DFT results

| formula | space group | case | functional | highest spin magnetic moment among all atomic sites [μ_B] |
|---|---|---|---|---|
| LiCoCl3 | Cmc2_1 | FM state | r²SCAN+rVV10 | 2.577 |